crystal; symmetry; system; functional; remark; result
titanium aluminide; P-6m2; (11-20)-oriented surface, film 8.6 angstroms in thickness; DFT-r2SCAN; -; work function 3.39 eV
rutile hafnium oxide; P42/mnm; (100)-oriented surface, film 12.0 angstroms in thickness; MACE-MPA-0+D3(BJ) (machine-learned potential); -; surface energy 1.46 J/m²
β-silicon nitride; -; point defect V_Si (q = 0), 28-atom supercell; revTPSS; -; "net spin moment of the cell 4 μB; largest spin moment on one atom 0.690 μB"
ZrHfSi2; P21/m; Ga substituting for Si (next to 3 Hf, 2 Si and 4 Zr), 1 in 16; DFT-PBEsol; -; substitution energy 0.52 eV
ordered Ta0.5Nb0.5As0.5P0.5; Imm2; (010)-oriented surface, film 5.1 angstroms in thickness; DFT-PBE; -; density of states within about 0.2 eV of the Fermi level 0.970 states/eV per atom
SrSbSe2F; P4/nmm; sheet, 1 layer; PBEsol+D3(BJ); doubtful: the gap is so narrow that the bands may be crossed or inverted; computed band gap 0.03 eV
BaSnHf2O6; P4/mmm; -; HSE06@PBE; -; computed band gap 4.27 eV
Zn2SnGeO6; R3; neutral Li interstitial, 40-atom cell, from the pure elements; SevenNet-l3i5 (machine-learned potential); -; defect formation energy -1.07 eV
TaNbAs2; Cm; -; PET-OMat-S (machine-learned potential); -; energy of formation -0.59 eV per atom
BSbO4; I-4; (100)-oriented surface, film 7.2 angstroms in thickness; DFT (LDA); -; electron affinity 4.11 eV
Li2PNO6; R32; point defect Pt_Li, 7.14% Pt-doped; DFT-PBE; -; "net spin moment of the cell 1 μB; largest spin moment on one atom 0.712 μB"
CoPt2Cu; Pmmm; (110)-oriented surface, film 6.5 angstroms in thickness; DFT-r2SCAN; -; net moment 0.69 μB per atom